- In-Ga-O in the amorphous phase (In:Ga at. ratio 1:2), Ga atom (bonded to 5 O; 3.81 Å from the defect) at an O vacancy (charge +2; the missing O was bonded to 3 Ga; nearest metals Ga at 1.8 Å, Ga at 2.1 Å, Ga at 2.8 Å, In at 3.1 Å and Ga at 3.5 Å): LAK on r2SCAN geometries (remark: such values missed their lab check; a learned potential made the glass) ⁷¹Ga quadrupole coupling C_Q (eQV_zz/h) -10.2 MHz
- reaction ScCp3* → ScCp2* + (Cp)* on Al/Sc-terminated Al3Sc(111) precovered with 2.5 (Cp) per nm², 2.03 nm² surface supercell: harmonic transition-state theory on optB88-vdW//rev-vdW-DF2 (remark: the same calculation in rev-vdW-DF2 missed its lab check on clean surfaces' barriers; any barrier to entering the layer is left out; only an estimate, as no saddle converged; may be too fast, as any rise to the separated fragments isn't counted) decadic logarithm of the reactive sticking coefficient at 300 °C in the absence of blocking by the layer -1.1
- hydroxylated monoclinic HfO2(-111), with 2.3 terminal OH and 2.3 bridging OH per nm², reaction O-H* + O-Mg(OH)* → (O)2Mg* + H2O (condensation; following O-H* + MgCp2 → O-Mg(C5H5)* + CpH and then O-Mg(C5H5)* + H2O → O-Mg(OH)* + CpH; the grafted Mg is bonded to two O and one OH of the surface), 1.31 nm² cell: RPBE//r2SCAN+rVV10 (remark: not checked against measurements) E(separated products) − E(initial state) 1.91 eV, reaction energy to the adsorbed products, before desorption 0.99 eV, gaseous product desorption energy 0.92 eV
- OH-terminated amorphous SiO₂ (4.1 OH nm⁻²), band of the bend of CH bonded to two C and Hf (the 2nd highest in wavenumber of 6 such; one mode per cell) at the reacting site after the step O-H* + (O)2Hf(C5H5)(NMe2)* → (O)3Hf(C5H5)* + HNMe2 (earlier: HfCp(NMe2)3 binds at O-H and loses NMe2 as HNMe2, then the grafted group loses NMe2 as HNMe2 to another O-H), 1.5 nm² supercell: r2SCAN+rVV10 (remark: such values missed their lab check in r2SCAN+rVV10; one small patch, and a learned potential made the glass; the product may have lower forms) harmonic normal-mode frequency 1279 cm^-1, harmonic wavenumber with deuterium substituted for hydrogen 1005 cm^-1
- BN [F-43m], Mg on B's site next to Mg on B's site, charge -1, spin 1/2, about C2v symmetry: HSE06 sum of B atomic spin populations -0.02 electrons, sum of Mg atomic spin populations 0.03 electrons, sum of N atomic spin populations 0.99 electrons
- Si₂CN₄ [Aea2, No. 41], W atom occupying a Si lattice site: HSE06 most positive thermodynamically stable charge state 2 e
- bare CoSi2(111), ending in a Si-Co-Si trilayer, ordered monolayer of the thiol C6H6S (R-SH → RS* + ½ H2, R = phenyl), packing density 3.28 molecules/nm², 2 per supercell: optB88-vdW on rev-vdW-DF2 geometries (remark: not checked against measurements) SAM formation energy per molecule vs the unfunctionalized surface and gas-phase precursor (negative if exothermic) -1.64 eV
- dangling bond on a Si atom bonded to three N, with Br added, near the interface of Si₃N₄ on the polar orientations of GaN, N-face (0001̄) GaN/a-Si₃N₄ interface 2, 1.0 Å into the Si₃N₄: HISS (remark: one site in one model; the site was built around H, so may be tight; a lower structure may be missing; the defect moves or rebonds away from this site; not checked against measurements) Br binding energy at fixed charge state q = +1 (free-atom reference, positive = bound) 1.71 eV, Br binding energy at fixed charge state q = 0 (free-atom reference, positive = bound) 2.99 eV, binding energy relative to an isolated Br atom with the Fermi level at midgap of GaN (positive = bound) 1.71 eV, energy released on binding a free Br atom with the Fermi level at the bottom of the GaN conduction band 2.73 eV
- Ru(CH₂CHCHCH₂)(CO)₃* → Ru(CO)₃* + CH₂CHCHCH₂* on Ru(0001) with 1.9 CH₂CHCHCH₂/nm² preadsorbed, 1.59 nm² surface supercell: r2SCAN+rVV10//rev-vdW-DF2 (remark: the same calculation in rev-vdW-DF2 missed its lab check on clean surfaces' barriers; a ligand is bound by another atom than usual) activation energy from the adsorbed reactant 1.02 eV
- an extra Co atom in amorphous As2Se3, charge +2, Fermi level at mid-gap, mean over cells' lowest sites: HSE06 on r2SCAN geometries (remark: not checked against measurements; a learned potential made the glass; the guest binds to a flaw of the glass in some cells) insertion energy relative to an isolated Co atom -3.14 eV
- In-Zn-O in the amorphous phase (In:Zn at. ratio 1:5), O atom (neighbours Zn at 1.96 Å (which has 5 O), Zn at 2.00 Å (4 O), In at 2.10 Å (5 O), In at 2.35 Å (6 O)), defect-free quenched configuration #6: HSE06 ΔSCF on r2SCAN geometries (remark: not checked against measurements; a learned potential made the glass) XPS chemical shift ΔE_b of the O 1s level relative to its mean in the defect-free film -0.23 eV
- normal Al–O bond near the Al₂O₃/Ge interface on the (001) face, 0.9 Å into the amorphous Al2O3 from interface 1, the upper (001) face of Ge against Al2O3, total charge 0, reaction: Al-O + H2O → Al-OH + H-O: r²SCAN (remark: one path at one site in one model; an end point may not be fully relaxed; more than one step, with one saddle converged; not checked against measurements) transition-state energy relative to the isolated neutral site and gas-phase H₂O 0.16 eV
- In-Ga-O in the amorphous phase (In:Ga at. ratio 1:5), In atom (neighbours O at 2.01, 2.05, 2.12, 2.14 and 2.35 Å; nearest metal Ga at 2.99 Å; 5.05 Å from the defect) at an O vacancy with one H 3.1 Å away (charge 0; as a hydroxyl; the missing O was bonded to 1 In and 2 Ga; the metals nearest to the vacant site are Ga at 1.5 Å, Ga at 1.5 Å, Ga at 3.0 Å, In at 3.0 Å and In at 3.4 Å): LAK on r2SCAN geometries (remark: not checked against measurements; a learned potential made the glass; the isotropic part lacks core polarization; this form is never the stable one in HSE06) a_iso(¹¹⁵In) 220 MHz, principal hyperfine parameter A_ii of ¹¹⁵In (smallest in magnitude) 218 MHz, principal hyperfine parameter A_ii of ¹¹⁵In (second largest in magnitude) 220 MHz, largest-magnitude eigenvalue of the In-115 hyperfine matrix 222 MHz
- amorphous InGaZnO4 with 6.9 OH per nm², band of the O-H stretch of weakly hydrogen-bonded OH bonded to Ga and In (one mode per cell) at the reacting site after the step O-H* + Si(OEt)4 → O-Si(OEt)3* + EtOH, 1.2 nm² cell: rev-vdW-DF2 (remark: such values missed their lab check in r2SCAN+rVV10; one small patch, and a learned potential made the glass; the product may have lower forms) harmonic normal-mode frequency 3614 cm^-1
- pristine Rh(111) slab, band of the C-C stretch of CH bonded to two C and Ru (the lower in wavenumber of 2 such; one mode per cell) at the reacting site after the step RuCp2 → Ru(C5H5)* + C5H5*, 1.0 nm² supercell: rev-vdW-DF2 (remark: not checked against measurements; the product may have lower forms) IR intensity per cell from the dynamic dipole normal to the surface 4.9 km/mol
- manganese interstitial embedded in the layer of an unsupported 2H-MoTe₂ monolayer: rev-vdW-DF2 (remark: its spin or shape changed in this method; such values missed their lab check) (+1/0) thermodynamic transition level above the valence band edge 0.24 eV, (+1/0) thermodynamic transition level below the conduction band edge 0.87 eV, vacuum-aligned ε(+1/0) -4.84 eV
- Ga₂O₃ with an amorphous structure, O atom (bonded to 3 Ga; 2.90 Å from the defect) at an O vacancy (charge +2; the missing O was bonded to 3 Ga; nearest metals Ga at 1.7 Å, Ga at 2.1 Å, Ga at 2.8 Å, Ga at 3.1 Å and Ga at 3.6 Å): LAK on r2SCAN geometries (remark: such values missed their lab check; a learned potential made the glass; includes a lasting rearrangement of the glass) oxygen-17 quadrupolar coupling C_Q 4.09 MHz
- amorphous indium gallium zinc oxide with an atomic ratio of In:Ga:Zn = 2:1:3, Zn atom (bonded to 4 O; 3.78 Å from the defect) at an O vacancy holding one H (charge +1; as H on metal; the missing O was bonded to 1 In and 2 Zn; nearest metals Zn at 1.8 Å, In at 2.0 Å, Zn at 2.6 Å, Zn at 3.4 Å and Zn at 3.4 Å): r²SCAN (remark: not checked against measurements; a learned potential made the glass; without the cell's charged background, about 0.2 eV higher per unit of positive charge; with the core hole its sign may differ) Zn 1s XPS binding energy shift (initial-state approximation) referenced to the mean of all Zn sites in the defect-free film -0.24 eV, initial-state Zn 1s core-level shift (CLS) from the same atom's binding energy in the pristine structure 0.06 eV
- α-Al₂O₃, complex of a Ge atom occupying an Al lattice site and a N atom occupying an O lattice site, charge +1, spin 1/2, about C1 symmetry, nucleus: O with 4 Al at 1.85 to 1.99 Å, 2.73 Å from the atom with the most spin: r2SCAN on HSE06 geometries e²qQ/h for ¹⁷O 2.28 MHz, local spin population from Voronoi analysis 0.014 electrons
- amorphous indium gallium zinc oxide with an atomic ratio of In:Ga:Zn = 2:1:2, 12 O atoms (those within 4 Å of the defect) at an O vacancy (charge +2; the missing O was bonded to 1 In, 1 Ga and 1 Zn; nearest metals Zn at 2.7 Å, Zn at 2.7 Å, Ga at 2.8 Å, In at 3.1 Å and Ga at 3.6 Å): r²SCAN (remark: not checked against measurements; a learned potential made the glass; includes a lasting rearrangement of the glass; without the cell's charged background, about 0.2 eV higher per unit of positive charge) average initial-state O 1s BE shift vs. the same atoms in the defect-free cell 0.07 eV
- defect complex of an oxygen vacancy and an added sulfur atom near the a-Al₂O₃/a-In₃GaZn₂O₈ heterointerface, 0.4 Å deep in a-In₃GaZn₂O₈, measured from interface 1: HSE06 (remark: one site in one model; a lower structure may be missing; the passivant doesn't stay bonded at the defect; includes a wider rearrangement of the stack; an unsure charge correction; its depth differs with its charge; not checked against measurements) passivation reaction energy (negative if exothermic) exchanging atoms with orthorhombic S₈, Fermi level at mid-gap of amorphous In₃GaZn₂O₈ -2.71 eV, ΔE_rxn for passivation from H₂S releasing H₂ (exothermic negative), at mid-gap E_F of amorphous In₃GaZn₂O₈ -2.29 eV
- AlN, complex of a Ge atom occupying an Al lattice site and a Zr atom occupying an Al lattice site, charge +1, spin 1/2, about Cs symmetry, nucleus: N with 1 Ge at 1.85 Å, 2 Al at 1.91 Å and 1 Zr at 2.24 Å, 2.24 Å from the atom with the most spin: PBEsol on HSE06 geometries (remark: this charge is never the stable one; rough, as it's sensitive to the k-mesh) ¹⁴N isotropic hyperfine coupling constant 5.37 MHz, dipolar hyperfine coupling T of ¹⁴N (A∥ = A_iso + 2T) 0.50 MHz
- Ge, Cu substitutional, at the measured lattice, charge -2, spin 1/2, about Cs symmetry, nucleus: Ge with 4 Ge at 2.44 to 2.46 Å, 6.0 Å from the atom with the most spin: HSE06 (remark: probably depends on the cell's size; sensitive to the k-mesh) local spin population from Voronoi analysis 0.016 electrons, atomic s spin population ρ_s (PAW sphere) 0.002 electrons, p-orbital spin population in the atom's PAW sphere 0.010 electrons
- NiAl [Pm-3m], randomly placed V atoms on Al sites, 11.8 per 100 lattice sites, or 24% of the Al sites, begun with parallel moments: LDA on PBEsol geometries site-averaged absolute magnetic moment 0.04 Bohr magnetons, largest local magnetic moment magnitude 0.96 Bohr magnetons